Stillinger-Weber (force field) predicts that CdHg2Zn2Te5 (space group I-4m2, no. 119) has an elastic constant C44 of 18.98 GPa, a Poisson's ratio (Hill average) of 0.334, a longitudinal speed of sound in a polycrystal of 3.209 km/s, a transverse speed of sound in a polycrystal of 1.604 km/s and an elastic Debye temperature of 169.6 K. In experiments on ZnSnAs2 (I-42d), the transverse speed of sound is 2.49 km/s and the Debye temperature is 271 K (chalcopyrite, calorimetric, 0 K value, low-temperature specific heat). PET-MAD-S 1.6 (machine-learned potential) gives chalcopyrite ZnSnAs2 an elastic constant C44 of 43.74 GPa, a Poisson's ratio (Hill average) of 0.261, a longitudinal speed of sound in a polycrystal of 4.298 km/s, a transverse speed of sound in a polycrystal of 2.443 km/s and an elastic Debye temperature of 275.4 K. MACE-MPA-0 (machine-learned potential) gives Ta3Nb5 (space group P4/mmm, no. 123) an elastic constant C44 of 1.00 GPa, a Poisson's ratio (Hill average) of 0.469, a longitudinal speed of sound in a polycrystal of 4.012 km/s, a transverse speed of sound in a polycrystal of 0.972 km/s and an elastic Debye temperature of 125.4 K. SevenNet-l3i5 (machine-learned potential) gives CsAlBiH (space group P3m1, no. 156) an elastic constant C44 of 7.45 GPa, a Poisson's ratio (Hill average) of 0.274, a longitudinal speed of sound in a polycrystal of 2.190 km/s, a transverse speed of sound in a polycrystal of 1.221 km/s and an elastic Debye temperature of 127.8 K. MACE-MPA-0 (machine-learned potential) gives Sc5C (space group R-3m, no. 166) an elastic constant C44 of 26.26 GPa, a Poisson's ratio (Hill average) of 0.252, a longitudinal speed of sound in a polycrystal of 5.787 km/s, a transverse speed of sound in a polycrystal of 3.334 km/s and an elastic Debye temperature of 398.1 K. SevenNet-l3i5 (machine-learned potential) predicts that TaV2W3 (space group P4/mmm, no. 123) has an elastic constant C44 of 60.58 GPa, a Poisson's ratio (Hill average) of 0.402, a longitudinal speed of sound in a polycrystal of 4.650 km/s, a transverse speed of sound in a polycrystal of 1.881 km/s and an elastic Debye temperature of 254.4 K. PET-OMat-S (machine-learned potential) predicts that MnCo2Al3 (space group P4/mmm) has an elastic constant C44 of 136.8 GPa, a Poisson's ratio (Hill average) of 0.262, a longitudinal speed of sound in a polycrystal of 6.896 km/s, a transverse speed of sound in a polycrystal of 3.915 km/s and an elastic Debye temperature of 565.1 K. MACE-MPA-0 (machine-learned potential) gives Ir2CoNi (space group I-4m2, no. 119) an elastic constant C44 of 165.1 GPa, a Poisson's ratio (Hill average) of 0.289, a longitudinal speed of sound in a polycrystal of 5.412 km/s, a transverse speed of sound in a polycrystal of 2.948 km/s and an elastic Debye temperature of 418.2 K. MACE-MPA-0+D3(BJ) (machine-learned potential) gives CaZrO3 (space group R3c, no. 161) an elastic constant C44 of 67.52 GPa, a Poisson's ratio (Hill average) of 0.301, a longitudinal speed of sound in a polycrystal of 7.219 km/s, a transverse speed of sound in a polycrystal of 3.852 km/s and an elastic Debye temperature of 538.3 K. MACE-MPA-0 (machine-learned potential) gives BaLaO2I (space group I4mm, no. 107) an elastic constant C44 of 2.20 GPa, a Poisson's ratio (Hill average) of 0.347, a longitudinal speed of sound in a polycrystal of 3.096 km/s, a transverse speed of sound in a polycrystal of 1.500 km/s and an elastic Debye temperature of 168.1 K. PET-OMAD-S (machine-learned potential) gives CaRu4Sn6 (space group I-42m, no. 121) an elastic constant C44 of 71.89 GPa, a Poisson's ratio (Hill average) of 0.278, a longitudinal speed of sound in a polycrystal of 4.936 km/s, a transverse speed of sound in a polycrystal of 2.737 km/s and an elastic Debye temperature of 330.1 K. PBEsol predicts that Pb4SnS2Se3 (space group R-3m, no. 166) has an elastic constant C44 of 49.80 GPa, a Poisson's ratio (Hill average) of 0.263, a longitudinal speed of sound in a polycrystal of 3.573 km/s, a transverse speed of sound in a polycrystal of 2.026 km/s and an elastic Debye temperature of 223.8 K.